{"compound": "AlNi2Cu2", "space_group": "R-3m", "method": "DFT-PBEsol", "volume [Å³/atom]": 11}
{"compound": "Zr2TaNbN4", "space_group": "No. 25", "method": "rVV10", "volume [Å³/atom]": 12}
{"compound": "LiCoHf2F11", "space_group": "No. 12", "method": "PBE+U", "volume [Å³/atom]": 14}
{"compound": "WMo3Se8", "space_group": "No. 187", "method": "rVV10", "volume [Å³/atom]": 21}
{"compound": "Ba2ZrSnO6", "space_group": "No. 123", "system": "uniaxial strain ε = -2% along [110]", "method": "DFT-PBEsol", "volume [Å³/atom]": 14}
{"compound": "Ga2Al3NP4", "space_group": "No. 8", "system": "-1% biaxial strain parallel to (100)", "method": "DFT-PBEsol", "volume [Å³/atom]": 18}
{"compound": "chalcopyrite MgSiN2", "space_group": "I-42d", "method": "DFT (LDA)", "volume [Å³/atom]": 10}
{"compound": "ScGaAl2O6", "space_group": "No. 146", "method": "DFT-PBEsol", "volume [Å³/atom]": 9}
{"compound": "Hf4TiCN4", "space_group": "No. 160", "system": "-4.5% biaxial strain parallel to (0001)", "method": "MACE-MPA-0 (machine-learned potential)", "volume [Å³/atom]": 11}
{"compound": "Rb2V2CrO7", "space_group": "No. 113", "method": "PBE+U", "volume [Å³/atom]": 20}
{"compound": "La2BiAlO6", "space_group": "P4/mmm", "method": "DFT (r2SCAN)", "volume [Å³/atom]": 14}
{"compound": "MnZnPI", "space_group": "Cm", "method": "PET-OMat-S (machine-learned potential)", "remark": "doubtful", "volume [Å³/atom]": 27}
{"compound": "Hf3Zr2N5", "space_group": "No. 12", "system": "uniaxial strain ε = -0.8% along [001]", "method": "DFT-PBE", "volume [Å³/atom]": 12}
{"compound": "TiWAl2", "space_group": "P4/mmm", "method": "PET-OMat-S (machine-learned potential)", "volume [Å³/atom]": 16}
{"compound": "AuIn", "space_group": "No. 156", "system": "-2% biaxial strain parallel to (0001)", "method": "DFT-PBE", "volume [Å³/atom]": 23}
{"compound": "ScGa3N4", "space_group": "No. 221", "system": "+1% biaxial strain parallel to (110)", "method": "DFT-PBEsol", "volume [Å³/atom]": 10}
{"compound": "Hg6SeTe5", "space_group": "No. 10", "method": "DFT-PBEsol", "volume [Å³/atom]": 27}
{"compound": "Si7C3", "space_group": "No. 44", "system": "at a pressure of 16 GPa", "method": "PET-OMat-S (machine-learned potential)", "volume [Å³/atom]": 12}
{"compound": "Be3CoO4", "space_group": "No. 38", "method": "MACE-MPA-0 (machine-learned potential)", "remark": "not the ground state", "volume [Å³/atom]": 8}
{"compound": "BaSb2", "space_group": "No. 11", "system": "uniaxial strain ε = -3% along [010]", "method": "PET-MAD-S 1.6 (machine-learned potential)", "volume [Å³/atom]": 36}
{"compound": "Lu2CoRu5B4", "space_group": "No. 65", "system": "+1% biaxial strain parallel to (010)", "method": "PET-OMAD-S (machine-learned potential)", "volume [Å³/atom]": 12}
{"compound": "TiV2NbO8", "space_group": "No. 47", "system": "uniaxial strain ε = +0.8% along [100]", "method": "DFT-PBE", "volume [Å³/atom]": 11}
{"compound": "Sr2InVO6", "space_group": "No. 225", "method": "DFT-PBEsol", "volume [Å³/atom]": 13}
{"compound": "HgCdSe2", "space_group": "No. 156", "system": "at a pressure of 3 GPa", "method": "MS2", "volume [Å³/atom]": 28}